Computed values

Crystal; Case; Functional; Remark; Result
F/SiO2(101) (α-cristobalite, F coverage 4.9 nm⁻²); recoil ejection of F from the surface, momentum imparted along the outward normal to the topmost atom, F, held to the surface by 1 F-Si bond, 1.63 nm² surface cell at 0 K; r²SCAN molecular dynamics; "not checked against measurements; from the kinematics of one elastic head-on hit from behind, so not a sputtering threshold"; "minimum He ion energy to give the threshold recoil 14.2 eV; minimum Ne ion energy to give the threshold recoil 8.18 eV; minimum Ar ion energy to give the threshold recoil 9.36 eV; minimum Kr ion energy to give the threshold recoil 13.6 eV; minimum Xe ion energy to give the threshold recoil 18.5 eV; minimum electron energy to give the threshold recoil 66.5 keV"
SiH(NMe2)3 adsorbed on bare β-Ga2O3(010); coverage 0.73 per nm², reacted: split into SiC4H12N2 (on Ga and O), H (on Ga) and C2H6N (on Ga), 1 Si-H and 1 Si-N bonds opened; ωB97M-V//r²SCAN+rVV10; "not checked against measurements; the surface is metastable, as it has a lower form; other products may be lower"; reactive adsorption energy from the gas (negative if exothermic) -3.90 eV